Computed values

compound; symmetry; system; theory; remark; result
alpha-GaN; -; H_{i}–Al_{Ga} complex, charge -1, Cs symmetry, local vibrational mode: the 5th highest of 6, in a phonon gap; r2SCAN meta-GGA; -; angle of the motion from the c axis (for the defect's Al) 66 degrees
Co/Si-terminated CoSi(100) with one Si atom 0.6 Å below the surface replaced by Sb; -; Sb moves off-site on relaxation; r²SCAN+rVV10 on rescaled rev-vdW-DF2 geometries; "the same calculation in rev-vdW-DF2 missed its lab check on pure metals; the slab may have a lower magnetic state"; segregation energy (from the like site 4.4 Å deep, negative if this site is favored) -2.21 eV
4H-SiC; P63mc; interstitial H, net spin 1 μB at charge 0 and 0 μB at charge -1, in a metastable form at charge -1; HSE06 hybrid DFT; one charge is never the lowest (negative U); "mass-weighted displacement ΔQ between the charge states (0/-1) 1.09 amu^½ Å; largest displacement of an atom between the charge states (0/-1) 0.19 Å"
bare Ru(0001) slab; -; "reaction Ru(EtCp)2 → C14H17Ru* + H* (by C-H scission; Ru(EtCp)2 = bis(ethylcyclopentadienyl)ruthenium) at a full inhibitor layer of pyridine (bound by pyridine → pyridine*; 2.5 per nm²), 1.57 nm² surface unit cell, gas-phase pressure of 10 Pa"; transition-state theory on optB88-vdW//r²SCAN+rVV10; "not checked against measurements; other bonds change too; the inhibitors move aside, over an unknown barrier; with estimated vibrations"; "Arrhenius activation energy of the reaction from the adsorbed state (250 °C) 1.05 eV; log10 of the rate constant of the reaction from the adsorbed state in s⁻¹ (250 °C) 2.7; log10 of the reverse rate constant in s⁻¹ (250 °C) 7.1; log10 of the reaction probability per collision (250 °C) -6.4"